DFT results

interstitial O near the interface of amorphous HfO2 on amorphous InGa3Zn2O8 (0.1 Å into the amorphous HfO2 from interface 2, bonded to 1 Hf + 2 O at charge +2, bonded to 2 Hf + 1 In at charge -2) was studied in DFT-HSE06 (remark: one site in one model; a metastable level; not converged with the cell's size; this method missed its lab check), where its transition level above valence band of amorphous InGa3Zn2O8 (-1/-2) equals 1.45 eV, its transition level below conduction band of amorphous InGa3Zn2O8 (-1/-2) equals 1.41 eV, its transition level above valence band of amorphous HfO2 (-1/-2) equals 1.38 eV and its transition level below conduction band of amorphous HfO2 (-1/-2) equals 4.17 eV.
Within TASK, O_i point defect near the interface of a-Al₂O₃ on a-InGa₃Zn₂O₈ (0.2 Å from interface 1 inside amorphous Al₂O₃, coordinated by 1 Ga + 1 O in the +1 charge state and by 2 Ga + 1 Zn in the -2 state) (remark: one site in one model; the same calculation in HSE06 missed its lab check) is found to have a transition level above valence band of amorphous InGa3Zn2O8 (+1/0) of 0.93 eV.